Computed values

With DD-PBE0, we obtain for interstitial O<sub>2</sub> in a-InGaZnO with In:Ga:Zn = 1:2:1 (site by a void, relaxed structure for q = 0: triplet O<sub>2</sub>, zero metal coordination on each O) (remark: a learned potential made the glass; not checked against measurements, and a related check on crystals missed; one site in one model) a correlation energy U including structural relaxation of 0.47 eV.

Calculations on an O atom (bonded to 2 Ga and 1 Zn; 2.83 Å from the defect) at an O vacancy holding one H (charge -1; as H on metal; the missing O was bonded to 2 Ga and 1 Zn; nearest metals Ga at 1.4 Å, Zn at 1.5 Å, Ga at 2.1 Å, Zn at 3.1 Å and Ga at 3.3 Å) in amorphous gallium zinc oxide with an atomic Ga:Zn ratio of 2:1 with DFT-r2SCAN (remark: not checked against measurements; a learned potential made the glass; metals trap two of the electrons, and in HSE06 such forms are almost never as stable as charge +1; without the cell's charged background, about 0.2 eV higher per unit of positive charge; with the core hole its sign may differ) yield an initial-state contribution to the O 1s binding energy shift from the average over O atoms in the defect-free film of -0.28 eV and an initial-state chemical shift of the O 1s XPS binding energy from the same atom's defect-free value of -0.05 eV.

With r2SCAN+rVV10, we obtain for the reaction HfCl4 → HfCl3* + Cl* on hydroxylated m-ZrO<sub>2</sub>(-111) slab carrying 4.5 bridging OH per nm² (supercell area of 1.33 nm²) (remark: the product is barely a minimum) a d(Hf–O) of the new bond in the product of 2.12 Å and a d(Cl–Zr) of the new bond in the product of 2.51 Å.

With transition-state theory on rev-vdW-DF2//r2SCAN+rVV10, we obtain for the reaction [C4H9S]* + Ru(EtCp)(NC4H4) → EtCp* + [C4H9S]Ru(NC4H4) (Ru(EtCp)(NC4H4) = (ethylcyclopentadienyl)(pyrrolyl)ruthenium) at a full inhibitor layer of butanethiol (bound by BuSH → C4H9S* + ½ H2; 5.7 per nm²), less one molecule per cell, on Ru(0001) (clean surface) (A = 1.57 nm², P = 10 Pa) (remark: not checked against measurements; an inhibitor lifts off the surface, over an unknown barrier; from a constrained structure, not a true saddle; includes a rearrangement of the surface; the top may be a constrained point on the way into the layer; with estimated vibrations) a base-10 logarithm of the unimolecular rate constant from the adsorbed state in s⁻¹ at 250 °C of -16.6.

Calculations on Ruddlesden-Popper Sr<sub>4</sub>Ti<sub>3</sub>O<sub>10</sub> in which La occupies 2 of the Sr sites and Al occupies 2 of the Ti sites in each 2-formula-unit cell (lowest arrangement found, stress-free, space group P1, the ideal Ruddlesden-Popper cell's axes a ≤ b) with DFT (LDA) (remark: the same calculation in PBEsol on the r2SCAN+rVV10 structure missed its lab check; its symmetry isn't settled) yield an optical relative permittivity parallel to a of 5.20, a high-frequency relative permittivity ε<sub>∞</sub> in the b direction of 5.20 and an ε<sub>∞</sub> along c of 5.00.

With HSE06 on r2SCAN geometries, we obtain for an O atom (bonded to 1 In, 2 Ga and 1 Zn; to 1 In and 2 Ga without the defect; 2.86 Å from the defect) at interstitial H (charge -1; as H on metal; nearest metals Ga at 1.5 Å, Ga at 3.2 Å and In at 4.0 Å) in InGaZnO<sub>4</sub> in a low-density amorphous state at 4.75 g/cm³ (remark: such values missed their lab check; a learned potential made the glass; usually not the lowest form at this charge) a ¹⁷O NMR quadrupolar coupling parameter C_Q of 1.91 MHz.

With PBE0-D3(BJ)//ωB97X-D3(BJ), we obtain for the gas-phase dissociative electron attachment e⁻ + AlCl2(NHMe) → AlCl2 + NHMe⁻ (remark: not checked against measurements) a thermodynamic energy threshold E<sub>thr</sub> at 0 K of 3.77 eV.

Calculations on the •C≡Si3 defect near the SiO<sub>2</sub>/4H-SiC(1-100) interface (0.4 Å deep in the 4H-SiC, measured from interface 1) with TASK (remark: one site in one model; the same calculation in HSE06 failed its lab check) yield a position of the 0/-1 charge transition level relative to the valence-band maximum of 4H-SiC of 1.34 eV.